DFT results

HSE06 on r2SCAN geometries predicts that an O atom (bonded to 3 In; 2.06 Å from the defect) at an O vacancy holding two H (charge +2; as one H on metal and a hydroxyl; the missing O was bonded to 1 In and 3 Zn; nearest metals In at 2.0 Å, Zn at 2.1 Å, Zn at 2.3 Å, Zn at 2.8 Å and Zn at 3.1 Å) in a-InGaZnO (In:Ga:Zn = 3:1:1) (remark: such values missed their lab check; a learned potential made the glass) has a quadrupole coupling C_Q of ¹⁷O of 4.33 MHz.
PBEsol on r2SCAN+rVV10 geometries predicts that BaTiO3 perovskite ((001) film at +3% biaxial strain, space group Amm2, pseudocubic axes a ≤ b) (remark: not checked against measurements) has a mean Born effective charge of O along a of -2.69 e, a mean Born effective charge of O along b of -2.69 e and a mean Born effective charge of O along c of -3.14 e.